compound, space group, system, functional, remark, result
C₃GeSi₃Sn, P3m1, +2.4% biaxial strain parallel to (112̄0), DFT-LDA, -, theoretical electronic band gap 0.00 eV
AlGa₃InN₅, Cm, -, GGA-PBE, -, average electron effective mass 0.30 m_e
BaCaMg₄P₄, P2/m, +2% biaxial strain parallel to (100), GGA-PBEsol, -, mean atomic volume 23.6 A^3/atom
pyrochlore Lu₂O₇Ti₂, Fd3̄m, under 8 GPa, vdW-DF2, -, average electron effective mass 1.05 m_e
NbW2MoS8, Imm2, "-4.5% uniaxial strain along [001], other dimensions held", PBE+D3(BJ), -, average nearest-neighbor distance ⟨d_NN⟩ 2.386 angstrom; distance from tungsten to the closest atom in its first coordination shell 2.380 angstrom; maximum first-shell bond length around tungsten 2.408 angstrom
GeMnO₄, Cmmm, -1% biaxial strain parallel to (001), GGA-PBE, -, average electron effective mass 0.46 m_e
C₃N₃NbTi₅, P3m1, "ε_[11̄00] = -1%, uniaxial", GFN1-xTB (tight binding), -, "strain energy per atom 1.021 meV atom⁻¹; uniaxial stress (+ tensile, − compressive) -3.553 GPa"
CdI₄Zn, -, nanosheet, HSE06 hybrid DFT, -, theoretical smallest valence-to-conduction band gap at the same k-point 3.274 eV
KMgN₂Y, P4̄m2, -, DFT-LDA, doubtful, wavenumber of the lowest-lying optical phonon at the Brillouin zone centre (negative if imaginary) 56.09 cm^-1
CaGa₂Li, F4̄3m, cell parameters taken from LiCaPb₂, DFT-LDA, -, average DOS within approximately ±0.2 eV of the Fermi level 0.691 states/eV per atom; average v_F 5.586 10⁵ m/s
V2AlO4, I41/amd, -0.5% biaxial strain in the (001) plane, GGA-PBE, -, magnetization M 0.00 μ_B/atom
CdMgO₆Zn₄, Cm, -, SevenNet-l3i5+D3(BJ) (machine-learned potential), -, wavenumber of the lowest-lying optical phonon at the Brillouin zone centre (negative if imaginary) 55.34 cm^-1
O₄SiZr, Cmmm, -, HSE06 hybrid DFT, -, theoretical smallest valence-to-conduction band gap at the same k-point 3.092 eV
C₇EuReY₂, Cmcm, -, PBE+U, -, mean atomic volume 13.1 A^3/atom
MoPt, P-6m2, "-3% biaxial strain in the (0001) plane, other dimensions held", MEAM (force field), -, strain energy per atom 63.48 meV atom⁻¹; average of the two in-plane principal stresses (tension taken as positive) -24.00 GPa
B₃C₃Ce, R3m, +1.5% biaxial strain parallel to (0001), GGA-PBEsol, -, theoretical electronic band gap 0.00 eV